{"compound": "dried non-crystalline SiO2 featuring exposed, strained Si sites and free OH groups at an areal density of 1.4 nm⁻²", "system": "reaction Hf(NEtMe)4 → Hf(NEtMe)3* + NEtMe* (with further changes of bonds, opening one of the surface's Si-O bonds; Hf(NEtMe)4 = tetrakis(ethylmethylamido)hafnium), 1.45 nm² supercell, gas pressure 10 Pa", "method": "transition-state theory on optB88-vdW//r2SCAN+rVV10", "remark": "r2SCAN+rVV10 missed its lab check on sticking probabilities; a higher saddle may lie on the way; an upper limit; no saddle was found; one patch of a glass that a learned potential made; the slab has a lower form", "log10 of the reaction probability at 250 °C": 0.0}
{"compound": "protonolysis reaction BCl3(g) + HI(g) → BCl2I(g) + HCl(g)", "method": "transition-state theory with Eckart tunneling on ωB97M-V//ωB97X-D3(BJ)", "remark": "this method missed its lab check on rates", "log₁₀ reaction probability per collision (100 °C, high-pressure limit)": -18.8, "log₁₀ reaction probability per collision (200 °C, high-pressure limit)": -15.5, "log₁₀ reaction probability per collision (300 °C, high-pressure limit)": -13.4, "log₁₀ reaction probability per collision (400 °C, high-pressure limit)": -11.8}
{"compound": "gas-phase reaction HfCl4 + SiH(OSiH3)3 → HfHCl3 + SiCl(OSiH3)3", "system": "second reactant: a molecular model of a hydride; surface modeled: silica", "method": "transition-state theory with Eckart tunneling on ωB97M-V//ωB97X-D3(BJ)", "remark": "not checked against measurements; another of the model's groups binds in the highest saddle, which may lie too low", "log₁₀ reaction probability per collision (100 °C, high-pressure limit)": -14.8, "log₁₀ reaction probability per collision (200 °C, high-pressure limit)": -13.0, "log₁₀ reaction probability per collision (300 °C, high-pressure limit)": -11.9, "log₁₀ reaction probability per collision (400 °C, high-pressure limit)": -11.0}
{"compound": "the gas-phase abstraction Ru(C6H6)(chd) + Cl → Ru(cyclo[CH2CHCHCHCHCH])(C6H6) + HCl", "system": "chd: 1,3-cyclohexadiene", "method": "transition-state theory with Eckart tunneling on ωB97M-V//ωB97X-D3(BJ)", "remark": "not checked against measurements; in ωB97M-V at 300 °C it's limited by collisions, so only an upper bound; overstated, as the saddle lies below the reactants", "log₁₀ reaction probability per collision (100 °C, high-pressure limit)": 0.0, "log₁₀ reaction probability per collision (200 °C, high-pressure limit)": 0.0, "log₁₀ reaction probability per collision (300 °C, high-pressure limit)": 0.0, "log₁₀ reaction probability per collision (400 °C, high-pressure limit)": 0.0}
{"compound": "bare Mo(110)", "system": "reaction MoCl5 → MoCl4* + Cl*, 1.12 nm² cell, gas at 10 Pa", "method": "transition-state theory on r2SCAN+rVV10", "remark": "this method missed its lab check on sticking probabilities; a lower, reacted state exists; an upper limit; no saddle was found", "log10 of the reaction probability at 250 °C": 0.0}
{"compound": "bimolecular gas-phase abstraction step H + AlCl3 → AlCl2 + HCl", "method": "transition-state theory with Eckart tunneling on ωB97M-V//ωB97X-D3(BJ)", "log₁₀ reaction probability per collision (100 °C, high-pressure limit)": -11.0, "log₁₀ reaction probability per collision (200 °C, high-pressure limit)": -9.1, "log₁₀ reaction probability per collision (300 °C, high-pressure limit)": -7.8, "log₁₀ reaction probability per collision (400 °C, high-pressure limit)": -6.9}
{"compound": "bare (110) face of tungsten", "system": "reaction Hf(NMe2)4 → C8H23HfN4* + H* (by C-H scission; Hf(NMe2)4 = tetrakis(dimethylamido)hafnium) at a full inhibitor layer of CF3COOH (bound by CF3COOH → C2OF3* + O* + ½ H2; 3.4 per nm²), 1.48 nm² supercell, gas pressure 10 Pa", "method": "transition-state theory on r2SCAN+rVV10", "remark": "not checked against measurements; from a constrained structure, not a true saddle; with estimated vibrations", "log10 of the reaction probability at 250 °C": 0.0}
{"compound": "gas-phase reaction HfI4 + Si(NH2)3 → HfI3 + SiI(NH2)3", "system": "second reactant: a molecular model of a K centre, which is a threefold Si with an unpaired electron; surface modeled: silicon nitride", "method": "transition-state theory with Eckart tunneling on ωB97M-V//ωB97X-D3(BJ)", "remark": "not checked against measurements; in ωB97M-V at 300 °C it's limited by collisions, so only an upper bound; the pair has a much lower bound form, so the molecule may stay on the site instead; another of the model's groups binds in the highest saddle, which may lie too low; overstated, as the saddle lies below the reactants; the pair may be trapped as a complex; strong spin-orbit coupling is left out", "log₁₀ reaction probability per collision (100 °C, high-pressure limit)": 0.0, "log₁₀ reaction probability per collision (200 °C, high-pressure limit)": 0.0, "log₁₀ reaction probability per collision (300 °C, high-pressure limit)": 0.0, "log₁₀ reaction probability per collision (400 °C, high-pressure limit)": -0.1}
{"compound": "the gas-phase reaction MoOF4 + SiF(OH)(OSiH3)2 → MoO(OSiF(OSiH3)2)F3 + HF", "system": "second reactant: a molecular model of a silanol beside a fluoride; surface modeled: silica", "method": "transition-state theory with Eckart tunneling on ωB97M-V//ωB97X-D3(BJ) (ωB97X-V for some structures)", "remark": "not checked against measurements", "log₁₀ reaction probability per collision (100 °C, high-pressure limit)": -8.7, "log₁₀ reaction probability per collision (200 °C, high-pressure limit)": -8.4, "log₁₀ reaction probability per collision (300 °C, high-pressure limit)": -8.1, "log₁₀ reaction probability per collision (400 °C, high-pressure limit)": -7.9}
{"compound": "gas-phase reaction H2O + Si(CH3)(OSiH3)3 → CH4 + Si(OH)(OSiH3)3", "system": "second reactant: a molecular model of a methyl; surface modeled: a low-k organosilicate", "method": "transition-state theory with Eckart tunneling on ωB97M-V//ωB97X-D3(BJ)", "remark": "not checked against measurements", "log₁₀ reaction probability per collision (100 °C, high-pressure limit)": -29.3, "log₁₀ reaction probability per collision (200 °C, high-pressure limit)": -24.3, "log₁₀ reaction probability per collision (300 °C, high-pressure limit)": -21.0, "log₁₀ reaction probability per collision (400 °C, high-pressure limit)": -18.6}
{"compound": "m-ZrO2(-111) hydroxylated with 4.5 bridging OH nm⁻²", "system": "reaction OH* + BuSH → SBu* + H2O (BuSH = butanethiol), 1.33 nm² supercell, gas pressure 10 Pa", "method": "transition-state theory on ωB97M-V//r2SCAN+rVV10", "remark": "r2SCAN+rVV10 missed its lab check on sticking probabilities; no saddle was found", "log10 of the reaction probability at 250 °C": -0.6}
{"compound": "gas-phase reaction HfCl4 + cyclo[OSiH2OSiH2OSiH2OSiH2] → Hf(OSiH2OSiH2OSiH2OSiH2Cl)Cl3", "system": "second reactant: a molecular model of a siloxane ring of four Si; surface modeled: silica", "method": "transition-state theory with Eckart tunneling on ωB97M-V//ωB97X-D3(BJ)", "remark": "not checked against measurements; another of the model's groups binds in the highest saddle, which may lie too low", "log₁₀ reaction probability per collision (100 °C, high-pressure limit)": -9.9, "log₁₀ reaction probability per collision (200 °C, high-pressure limit)": -9.1, "log₁₀ reaction probability per collision (300 °C, high-pressure limit)": -8.5, "log₁₀ reaction probability per collision (400 °C, high-pressure limit)": -8.1}
{"compound": "amorphous Al2O3 with 7.2 OH per nm²", "system": "reaction [C6H6N]* + Mo(C6H6)2 → [C6H6N]Mo(C6H6)* + C6H6 at a full inhibitor layer of aniline (bound by aniline + OH* → C6H6N* + H2O; 4.5 per nm²), 1.11 nm² cell, gas at 10 Pa", "method": "transition-state theory on r2SCAN+rVV10", "remark": "not checked against measurements; a higher saddle may lie on the way; a structure isn't fully relaxed; from a constrained structure, not a true saddle; one patch of a glass that a learned potential made; the slab has a lower form; with estimated vibrations", "log10 of the reaction probability at 250 °C": -50.3}
{"compound": "a-Si3N4 with an areal density of 4.3 per nm² for NH2 and 4.3 per nm² for NH", "system": "reaction [C5H7O2]* + Ru(PhEt)(Et-chd) → [C5H7O2]Ru(PhEt)* + Et-chd (Ru(PhEt)(Et-chd) = (1-ethyl-1,4-cyclohexadiene)(ethylbenzene)ruthenium) at a full inhibitor layer of acetylacetone (enol) (bound by Hacac + NH2* → C5H7O2* + NH3; 3.4 per nm²), 1.16 nm² supercell, gas pressure 10 Pa", "method": "transition-state theory on rev-vdW-DF2//r2SCAN+rVV10", "remark": "not checked against measurements; from a constrained structure, not a true saddle; its edge-sharing tetrahedra may be unusually reactive; one patch of a glass that a learned potential made; the products lie above the transition state; the slab has a lower form; with estimated vibrations", "log10 of the reaction probability at 250 °C": -24.9}
{"compound": "gas-phase ligand exchange between IrF6 and SiH2I2 to form IrF5I and SiH2FI", "method": "transition-state theory with Eckart tunneling on ωB97M-V//ωB97X-D3(BJ)", "remark": "not checked against measurements; in ωB97M-V at 300 °C it's limited by collisions, so only an upper bound; one step's saddle wasn't found in DFT; overstated, as the saddle lies below the reactants; strong spin-orbit coupling is left out", "log₁₀ reaction probability per collision (100 °C, high-pressure limit)": 0.0, "log₁₀ reaction probability per collision (200 °C, high-pressure limit)": 0.0, "log₁₀ reaction probability per collision (300 °C, high-pressure limit)": 0.0, "log₁₀ reaction probability per collision (400 °C, high-pressure limit)": 0.0}
{"compound": "ligand exchange between MoF6 and SiH3N(CH3)2 to give Mo(N(CH3)2)F5 and SiH3F in the gas phase", "method": "transition-state theory with Eckart tunneling on ωB97M-V//ωB97X-D3(BJ)", "remark": "not checked against measurements; overstated, as the saddle lies below the reactants", "log₁₀ reaction probability per collision (100 °C, high-pressure limit)": -6.9, "log₁₀ reaction probability per collision (200 °C, high-pressure limit)": -6.9, "log₁₀ reaction probability per collision (300 °C, high-pressure limit)": -6.8, "log₁₀ reaction probability per collision (400 °C, high-pressure limit)": -6.8}